DFT results

Task: estimate the r2SCAN+rVV10 result for an O dangling bond (backed by one Hf) with Cl in place of the O near the interface of amorphous HfO2 on monolayer WSe2 (1.3 Å into the amorphous HfO2 from interface 1) (remark: one site in one model; shallow levels aren't counted).
Answer: lowest-energy charge state throughout the monolayer WSe2 gap 0.00 e